Within r²SCAN on r²SCAN+rVV10 geometries, a surface Cu atom (bonded to 8 Cu, and to Hf of the adsorbate; 0.3 Å below the adsorbate-free surface's top heavy atom) beside intact adsorbed HfCl4 on adsorbate-free Cu (100) facet (coverage = 0.99/nm2) is found to have a ground-state q_Bader(Cu) of -0.41 e and a Cu Bader charge (core-hole state, incl. hole charge) of 0.04 e.